second reaction intermediate (IM2) in the aqueous-phase Si–O scission of the SiO2 model cluster Si(OSiH3)F2-OSiH3 by NH3, 3 further explicit waters, etchant at 1 mol/L, associative path; at this point: adduct | B3LYP-D4/C-PCM | distance between the central Si and the leaving O: 1.731 angstrom | length of the new Si-N bond: 1.943 angstrom | bond angle between the newly attached and departing groups: 175 degrees
clean Mo(110), reaction Ru(EtCp)2 → C14H17Ru* + H* (by C-H scission; Ru(EtCp)2 = bis(ethylcyclopentadienyl)ruthenium) at a full inhibitor layer of ethanol (bound by EtOH → C2H5O* + ½ H2; 5.9 per nm²), surface cell area 1.54 nm² | r2SCAN+rVV10 (remark: an unconfirmed saddle) | reacting C–H bond distance at the saddle point: 1.56 angstrom | reacting H–Mo bond distance at the saddle point: 1.82 angstrom | reacting C–Mo bond distance at the saddle point: 2.36 angstrom
atomic C on the mixed Ni/Si-terminated NiSi(111) surface | optB88-vdW//rev-vdW-DF2 (remark: the same calculation in rev-vdW-DF2 missed its lab check; the surface itself rearranges) | formation energy with CH4(g) and H2(g) as reference states: 1.96 eV
amorphous In-Ga-Zn oxide (In:Ga:Zn = 3:1:2), In atom (bonded to 6 O at 2.06 to 2.53 Å), defect-free, quenched sample 6 | r2SCAN meta-GGA (remark: such values missed their lab check, which had only other elements; a learned potential made the glass) | ¹¹⁵In quadrupolar coupling constant C_Q: -110 MHz | EFG tensor asymmetry: 0.68
the sublimation Ga2(C7H8NO)2(Me)4(s) → Ga2(C7H8NO)2(Me)4(g) (C7H8NO has SMILES CC([O-])c1ccccn1), molecular crystal, space group P2/c, 2 formula units per primitive cell | rev-vdW-DF2 (remark: this method missed its lab check on differences between like compounds; this functional's sublimation energies depend on the pseudopotentials) | static sublimation energy without vibrational contributions: 151.4 kJ mol⁻¹ | approximate solid-to-gas enthalpy change at 298 K (static energy change − 2RT): 146.5 kJ mol⁻¹ | ΔE (crystal → unrelaxed gas-phase molecules): 159.8 kJ mol⁻¹ | energy change upon gas-phase geometry optimization of a molecule extracted from the crystal: -8.4 kJ mol⁻¹
antipolar orthorhombic (Pbca) ZrO2 doped with 6.25 cat.% Al, charge-compensated by oxygen vacancies on 1.56% of the O sites, in-plane lattice fixed to the polar phase's (111) plane at +2% biaxial strain, most stable orientation of this phase, one Zr30Al2O63 special quasirandom structure | DFT-LDA (remark: not checked against measurements) | minimum pseudocubic lattice parameter: 5.041 angstrom | length of the middle pseudocubic axis: 5.057 angstrom | long-axis lattice parameter of the pseudocubic cell: 5.224 angstrom
gas-phase reaction BiH2Br → BiH + HBr | transition-state theory on ωB97M(2)//ωB97M-V (remark: not checked against measurements; the products need a change of spin) | log10 k∞ (s⁻¹) at 200 °C: -1.8 | log10 k∞ (s⁻¹) at 300 °C: 0.9 | log10 k∞ (s⁻¹) at 400 °C: 2.8
the reaction PH3* → PH2* + H* on Si-terminated Mo3Si(110) | rev-vdW-DF2 (remark: not checked against measurements) | reaction energy at infinite separation of the adsorbed species: 0.16 eV
reaction Ir(acac)(CO)2* + O* → Ir(acac)(CO)* + CO2* on Ir(211), acac: acetylacetonate | harmonic transition-state theory on optB88-vdW//rev-vdW-DF2 (remark: the same calculation in rev-vdW-DF2 missed its lab check on barriers; only an estimate, as no saddle converged) | log10 k_fwd (s⁻¹ per site, unit coverages) at 200 °C: -7.1 | log10 k_fwd (s⁻¹ per site, unit coverages) at 300 °C: -3.7 | log10 k_fwd (s⁻¹ per site, unit coverages) at 400 °C: -1.3 | log10 of the reverse rate constant in s⁻¹ at 300 °C, per site at unit coverages: 3.3
Pt2CuIn in P4/mmm, (111)-oriented single crystal, current direction [10-1], completely diffuse boundary scattering at the surfaces | r2SCAN + a Boltzmann size-effect model (remark: not checked against measurements; its bulk resistivity comes from a calculation that missed its lab check) | square-wire resistivity at 295 K and 5 nm linewidth: 37.9 uOhm cm | square-wire resistivity at 295 K and 10 nm linewidth: 22.4 uOhm cm | square-wire resistivity at 295 K and 20 nm linewidth: 14.6 uOhm cm
clean Si(001)-2×1, strained by −3.0% in its plane, with its top layer of P, reaction 2 P (top layer) → P2(g) + a dimer vacancy (desorption of a group V dimer) at the two atoms of one dimer (bare P and bare P), 2.22 nm² supercell | RPBE//r2SCAN+rVV10 (remark: not checked against measurements; for the first to leave a perfect terrace) | overall reaction energy, products separated: 5.34 eV
adsorbed SiClI on the silicon-terminated (210) surface of HfSi (indexed with b < c < a) | rev-vdW-DF2 | closest Cl(ads)–Hf(surf) contact: 2.63 angstrom | closest Si(ads)–Hf(surf) contact: 2.58 angstrom | closest I(ads)–Hf(surf) contact: 2.99 angstrom | adsorbate Cl–Si bond length: 2.28 angstrom | adsorbate Si–I bond length: 2.69 angstrom
clean TiN(100), reaction MoF6 → MoF6* (between the inhibitors) at a full inhibitor layer of butylphosphonic acid (bound by BuPO3H2 → PC4H10O3* + ½ H2; 5.6 per nm²), less one molecule per cell,, surface cell area 1.78 nm² | rev-vdW-DF2//r2SCAN+rVV10 (remark: not checked against measurements; the top may be a constrained point on the way into the layer) | ΔE‡ relative to the separated reactants: -0.77 eV
F⁻-mediated splitting of Si(OSiH3)2F-OSiH3 (SiO2 model cluster) at its Si–O bond under aqueous conditions, 1 M etchant, 3 more waters treated explicitly, associative channel | r2SCAN-D4/SMD//B3LYP-D4 (remark: this method missed its lab check) | Gibbs free energy change for forming the third intermediate (adduct) from the isolated reactants at 25 °C: 51.4 kJ mol⁻¹ | TS4 Gibbs energy ΔG referenced to the separate reactants at 25 °C (Si–O bond rupture): 54.1 kJ mol⁻¹ | Gibbs energy ΔG of the post-reactive complex relative to the reactants at infinite separation (25 °C): 12.4 kJ mol⁻¹
O-transfer step from adsorbed CO2 to the Rh(211) surface, CO2* → CO* + O* | r2SCAN+rVV10//rev-vdW-DF2 (remark: the same calculation in rev-vdW-DF2 missed its lab check; the slab's lower magnetic state isn't used) | activation barrier relative to the adsorbed reactant: 0.68 eV | saddle-point energy with respect to the gaseous reactant: -0.37 eV
low quartz (silicon dioxide), Sn on the Si site adjacent to interstitial H (Sn_{Si}–H_{i}), charge state +1, C1 symmetry | r2SCAN meta-GGA | d(H–O) at the defect: 0.991 angstrom | H...O separation between the hydrogen of the defect and the closest acceptor it points towards: 2.008 angstrom | total magnetic moment (spin contribution): 0 Bohr magnetons
RuCl2 adsorbed at the Ru/Si-terminated (110) face of CsCl-type RuSi | optB88-vdW//rev-vdW-DF2 (remark: the same calculation in rev-vdW-DF2 missed its lab check) | formation energy with Ru(s), HCl(g) and H2(g) as reference states: -1.18 eV
AlN in P63mc, cleavage on the (01-12) plane, wurtzite structure, with a stepped cut in a cell of 6.21 × 7.96 Å at 67° | HSE06 on r2SCAN geometries (remark: not checked against measurements; may depend on the slab's thickness) | relaxed work of separation W_sep for the lowest-energy structure found with r2SCAN (both surfaces combined): 6.16 J m-2
gas-phase dissociation SiCl(OEt)⁺ → Si(OEt)⁺ + Cl | ωB97M-V//ωB97X-D3(BJ) (remark: not checked against measurements) | energy of dissociation at 0 K: 1.64 eV
zinc-blende Si0.5Ge0.5, Pd on the Si site (Pd_{Si}), chemically ordered alloy, total spin moment of 1 μ_B in the -1 charge state and 0 μ_B in the -2 charge state | r2SCAN meta-GGA (remark: the spin is unsure; one charge would lose its carrier to a band; the carrier changes its orbital on the way; such barriers missed their lab check, and real ones can be far lower) | Marcus barrier for electron capture in charge state -1: 0.10 eV | ΔEb for h⁺ capture (Marcus), initial charge state -2: 1.88 eV
amorphous multicomponent oxide with In, Ga and Zn cations in a mole ratio of 3:1:1, O atom (neighbours In at 2.05 Å (which has 6 O), In at 2.07 Å (5 O), In at 2.09 Å (6 O)), defect-free quenched configuration #2, spectral broadening 1 eV, measured ZnO peak used as the energy calibration standard | r2SCAN with a full core hole (remark: such values missed their lab check; a learned potential made the glass) | X-ray absorption onset E_onset at the O K edge (0.25 Mb criterion): 531.38 eV | centre of gravity of the oxygen K-edge X-ray absorption spectrum over 528–548 eV: 538.61 eV | position of the 1st of 3 absorption peaks at the O K edge: 533.0 eV | O K-edge XAS peak position (peak 2 of 3): 535.6 eV | energy of the 3rd of 3 peaks in the O K-edge XAS spectrum: 538.0 eV
the transition state of the gas-phase reaction WF6 + Si(OH)(CH3)(OSiH3)2 → W(OSi(CH3)(OSiH3)2)F5 + HF, singlet path; second reactant: a molecular model of a silanol beside a methyl; surface modeled: a low-k organosilicate | ωB97X-D3(BJ) | absolute value of the imaginary frequency: 358 cm-1 | Σq_Hirshfeld (atoms of reactant 1): -0.01 e
β-Si3N4(0001) with 6.0 NH2 and 6.0 NH per nm², gain peak (mostly the Si-H stretch of SiH3 bonded to N; the higher in wavenumber of 2 such) in the infrared difference spectrum (after less before, reacting groups only, field normal to the surface, 20 cm-1 line width) of the step N-H* + SiH3(NiPr2) → N-SiH3* + HNiPr2, 1.5 nm² cell | r2SCAN+rVV10 (remark: not checked against measurements; the product may have lower forms) | IR intensity gained per cell (single-line equivalent at equal height): 53 km/mol
Ni at the coincidence interface between Ru(0001) and β-Si3N4(0001), Γ = 1/1.58 atoms/nm², 25:3 interface supercell, twisted by 30°, Si3N4 lattice strained 2.6% and 2.6% | r2SCAN meta-GGA (remark: not checked against measurements; an idealized interface, with no sites tried inside the Si3N4) | solute segregation energy to the lowest-energy site from a substitutional site in bulk Ru (negative if bound): -0.92 eV
H-transfer step from adsorbed CH3CC to the Co(0001) surface, CH3CC* → CH2CC* + H* | optB88-vdW//rev-vdW-DF2 (remark: not checked against measurements) | reaction energy at infinite separation of the adsorbed species: 0.32 eV
polar orthorhombic (Pca21) HfO2 with W on 6.25% of the cation sites and compensating vacancies on 3.12% of the cation sites, stress-free, one quasi-random Hf29W2O64 cell, single domain, axis 1 the long one and 3 along the polarization as counted from fluorite | DFT-LDA (remark: not checked against measurements) | elastic tensor component C44: 90 GPa | elastic tensor component C55: 96 GPa | elastic tensor component C66: 134 GPa
Cl on O's site in amorphous Ga-Zn oxide (Ga:Zn = 1:2), at an O site originally bonded to Zn at 1.90 Å, Zn at 1.92 Å, Zn at 1.95 Å, Zn at 2.04 Å | HSE06 hybrid DFT (remark: a learned potential made the glass; not checked against measurements; one site in one model; includes a lasting rearrangement of the glass) | ΔE_rxn of O vacancy filling (½Cl2 reference, charge 0 → +1, EF = EC, negative when favored): -1.43 eV | ΔE_rxn of O vacancy filling (½Cl2 reference, charge +2 → +1, EF = EC, negative when favored): -2.23 eV
amorphous Ga-Zn mixed oxide with a molar Ga-to-Zn ratio of 1:1, Ga atom (neighbours O at 1.86, 1.88 and 1.94 Å; nearest metal Zn at 2.77 Å; 3.88 Å from the defect) with the most spin in its sphere at an O vacancy holding one H (charge 0; as H on metal; the missing O was bonded to 1 Ga and 3 Zn; nearest metals Zn at 2.0 Å, Zn at 2.0 Å, Ga at 2.0 Å, Zn at 2.1 Å and Zn at 3.6 Å) | HSE06 on r2SCAN geometries (remark: a learned potential made the glass; this form is never the stable one in HSE06) | Ns↑ − Ns↓ in the atom's PAW sphere: 0.105 electrons | spin-up minus spin-down p occupancy of the atom's PAW sphere: 0.094 electrons | d-orbital spin population in the atom's PAW sphere: 0.017 electrons
4-atom Al cluster on the bare GaAs(110) surface, not reacted with the substrate | rev-vdW-DF2 (remark: the same calculation in r2SCAN+rVV10 missed its lab check; may include a change of the surface itself; the flat form isn't level) | energy of the heaped or upright form less the flat-lying form: 0.09 eV
the aqueous cleavage of the Si-O bond of Si(CH3)3-OSi(OH)3 (a cluster model of a silylated oxide or low-k film) by water (helped by H2PO4⁻), 3 further explicit waters, etchant at 1 mol/L, direct path with no adduct | ωB97M-V/C-PCM//B3LYP-D4 (remark: this method missed its lab check; the change with temperature is unreliable) | per-bond log10 TST rate (rate in s⁻¹) for 1 M etchant at T = 80 °C: -6.7 | per-bond log10 TST rate (rate in s⁻¹) for 1 M etchant at T = 160 °C: -5.0
reaction Ta((CH3)3CN)(N(CH3)2)3(g) + 3/2 [Al(N(CH3)2)3]2(g) → Al3Ta(s) + CH3C(CH2)CH3(g) + 13/2 HN(CH3)2(g) + 9/2 CH3NCH2(g) + 2 HCN(g) + 3/2 H2(g) | RPBE//rev-vdW-DF2 (remark: this method missed its lab check, putting depositions too far uphill) | electronic energy change of the reaction, ΔE: 10.00 eV | Gibbs reaction energy at 200 °C, all gases at 1 bar each: -1.08 eV | Gibbs reaction energy at 300 °C, all gases at 1 bar each: -3.16 eV | Gibbs reaction energy at 400 °C, all gases at 1 bar each: -5.23 eV
polar orthorhombic (Pca21) Hf0.5Zr0.5O2 with Ce on 6.25% of the cation sites, film orientation (111), biaxial strain +3%, alloy model: one Hf15Zr15Ce2O64 SQS, domain state: single, tensor axes: 1 = long axis, 3 = P direction from the fluorite reference | r2SCAN meta-GGA (remark: not checked against measurements) | piezoelectric strain coefficient d33,f of a clamped thin film, normal to the film plane: -0.72 pm/V